Computed values

Crystal  Symmetry  System  Method  Remark  Result
orthorhombic IrMnO4  Cmmm, #65  temperature: 300  r²SCAN  without scattering by electrons or spins; metallic, and in good metals electrons carry most of the heat; the lattice part leaves out scattering by electrons, so may be too high  highest principal lattice thermal conductivity (LTC) at 300 K from an r2SCAN phonon BTE calculation 56.80 W/m-K; mean κ_lat at 300 K with no phonon–isotope scattering (r2SCAN phonon BTE) 39.09 W/m-K; κ_lat along the a axis at 300 K from the phonon Boltzmann equation in r2SCAN 31.76 W/m-K; lattice contribution to the thermal conductivity along b at 300 K (Boltzmann transport, r2SCAN meta-GGA) 27.86 W/m-K; lattice thermal conductivity along the c axis at 300 K (BTE, r2SCAN) 56.80 W/m-K
monoclinic HgTeO4  C2/c, #15  temperature: 300  r²SCAN  -  highest principal lattice thermal conductivity (LTC) at 300 K from an r2SCAN phonon BTE calculation 14.23 W/m-K; mean κ_lat at 300 K with no phonon–isotope scattering (r2SCAN phonon BTE) 6.32 W/m-K; Γ_4ph/Γ_total of heat-carrying phonons at 300 K (r2SCAN, BTE) 12.3 %; MFP below which phonons contribute 50% of κ_lat at 300 K (r²SCAN, BTE) 23.2 nm; κ_lat along the a axis at 300 K from the phonon Boltzmann equation in r2SCAN 11.28 W/m-K; lattice contribution to the thermal conductivity along b at 300 K (Boltzmann transport, r2SCAN meta-GGA) 1.08 W/m-K
trigonal HgY2O4  P-3m1, #164  temperature: 300  r²SCAN  -  highest principal lattice thermal conductivity (LTC) at 300 K from an r2SCAN phonon BTE calculation 7.02 W/m-K; mean κ_lat at 300 K with no phonon–isotope scattering (r2SCAN phonon BTE) 6.67 W/m-K; Γ_4ph/Γ_total of heat-carrying phonons at 300 K (r2SCAN, BTE) 5.7 %; MFP below which phonons contribute 50% of κ_lat at 300 K (r²SCAN, BTE) 47.6 nm; κ_lat along the a axis at 300 K from the phonon Boltzmann equation in r2SCAN 7.02 W/m-K; lattice contribution to the thermal conductivity along b at 300 K (Boltzmann transport, r2SCAN meta-GGA) 7.02 W/m-K
monoclinic OsSbTe  P21/c, #14  -  r²SCAN  -  highest principal lattice thermal conductivity (LTC) at 300 K from an r2SCAN phonon BTE calculation 21.28 W/m-K
chalcopyrite-type zinc silicon diphosphide  -  temperature: 300  r²SCAN  -  highest principal lattice thermal conductivity (LTC) at 300 K from an r2SCAN phonon BTE calculation 27.91 W/m-K; mean κ_lat at 300 K with no phonon–isotope scattering (r2SCAN phonon BTE) 28.69 W/m-K; Γ_4ph/Γ_total of heat-carrying phonons at 300 K (r2SCAN, BTE) 5.9 %; MFP below which phonons contribute 50% of κ_lat at 300 K (r²SCAN, BTE) 518.2 nm; κ_lat along the a axis at 300 K from the phonon Boltzmann equation in r2SCAN 27.64 W/m-K; lattice contribution to the thermal conductivity along b at 300 K (Boltzmann transport, r2SCAN meta-GGA) 27.64 W/m-K
rhombohedral MoBi6O12  R-3, #148  -  r²SCAN  -  highest principal lattice thermal conductivity (LTC) at 300 K from an r2SCAN phonon BTE calculation 1.55 W/m-K
O3-NaScO2  R-3m  -  r²SCAN  -  highest principal lattice thermal conductivity (LTC) at 300 K from an r2SCAN phonon BTE calculation 15.40 W/m-K
monoclinic HfNF  P21/c, #14  -  r²SCAN  -  highest principal lattice thermal conductivity (LTC) at 300 K from an r2SCAN phonon BTE calculation 8.20 W/m-K
rhombohedral CrMn2SbO6  R3, #146  temperature: 300  r²SCAN  without scattering by spins  highest principal lattice thermal conductivity (LTC) at 300 K from an r2SCAN phonon BTE calculation 9.50 W/m-K; mean κ_lat at 300 K with no phonon–isotope scattering (r2SCAN phonon BTE) 8.32 W/m-K; κ_lat along the a axis at 300 K from the phonon Boltzmann equation in r2SCAN 9.50 W/m-K; lattice contribution to the thermal conductivity along b at 300 K (Boltzmann transport, r2SCAN meta-GGA) 9.50 W/m-K; lattice thermal conductivity along the c axis at 300 K (BTE, r2SCAN) 5.92 W/m-K
tetragonal YVO4 (yttrium vanadate)  I41/amd, #141  -  r²SCAN  -  highest principal lattice thermal conductivity (LTC) at 300 K from an r2SCAN phonon BTE calculation 11.30 W/m-K
Ti2SnO6  P-31m  -  r²SCAN  -  highest principal lattice thermal conductivity (LTC) at 300 K from an r2SCAN phonon BTE calculation 8.40 W/m-K; lattice thermal conductivity enhancement on isotopic purification at 300 K (r2SCAN) 0.69 %
monoclinic ZnSrB2O5  C2, #5  -  r²SCAN  -  highest principal lattice thermal conductivity (LTC) at 300 K from an r2SCAN phonon BTE calculation 4.13 W/m-K